Calculated properties

compound; symmetry; method; remark; E_mix (ref. TiPdIn and TiPtIn, both P-62m) [meV atom⁻¹]
Ti3Pd2PtIn3; P-62m; WC; doubtful: it includes the strain energy of another functional's geometry; 29.60